First-principles data

| Crystal | Symmetry | Case | observed | Theory | Remark | Surface energy [J/m²] |
|---|---|---|---|---|---|---|
| fcc Fe | - | (001)-oriented surface, 14.0 Å thick film | Fe (γ, Fm-3m): mean surface energy = 2.1 J/m² (polycrystal) | PBE | not the ground state; doubtful | 2.54 |
| WC-type NbN | P-6m2 | (11-20) surface, 4.4 Å film | - | PBE | - | 2.91 |
| rutile ZnF₂ | - | (001)-oriented surface, 7.8 Å thick film | - | LDA | - | 1.20 |
| m-ZrO₂ | - | (010)-oriented surface, 7.9 Å thick film | ZrO2 (monoclinic, P21/c): mean surface energy = 3.4 J/m² (surface enthalpy, anhydrous surface, averaged over facets, calorimetry on nanoparticles) | SevenNet-l3i5 (machine-learned potential) | - | 2.00 |
| NaBiS₂ (sodium bismuth sulfide) | #166 | (112̄0)-oriented surface, 6.0 Å thick film | - | PBEsol | - | 0.70 |
| GeSi₂N₄ | #11 | (010)-oriented surface, 7.4 Å thick film | - | PBE | doubtful: it includes the strain energy of another functional's geometry | 2.40 |
| low cristobalite (SiO₂) | - | (001)-oriented surface, 8.8 Å thick film | SiO2 (amorphous): mean surface energy = 0.259 J/m² (296 K, surface in air, HF solution calorimetry) | PBE | - | 1.88 |
| wurtzite AlP | #186 | (101̄0)-oriented surface, 10.0 Å thick film | - | r²SCAN+D4 | - | 1.03 |
| ordered SnSe₀.₅Te₀.₅ | #166 | (112̄0)-oriented surface, 6.5 Å thick film | - | PET-OMAD-S (machine-learned potential) | - | 0.54 |
| ThPdSn | F-43m | (110) surface, 11.9 Å film | - | r2SCAN | - | 1.43 |
| rocksalt HfN | - | (001)-oriented surface, 9.1 Å thick film | - | r²SCAN+D3(BJ)-ATM | - | 1.92 |
| MgSnN2 | P3m1 | (11-20) surface, 8.6 Å film | - | PBEsol | doubtful: it includes the strain energy of another functional's geometry | 1.40 |
| rocksalt NiO | - | (110)-oriented surface, 4.3 Å thick film | - | optB86b-vdW | doubtful: it includes the strain energy of another functional's geometry | 1.08 |
| BiCuSeO | #129 | (100)-oriented surface, 9.7 Å thick film | - | PBEsol | - | 0.58 |
| zinc-blende CdTe | F-43m | (110) surface, 11.5 Å film | - | r2SCAN | doubtful: it includes the strain energy of another functional's geometry | 0.27 |
| Hf₃Ge₂ (hafnium germanide) | #127 | (100)-oriented surface, 3.5 Å thick film | - | PET-OMat-S (machine-learned potential) | - | 2.08 |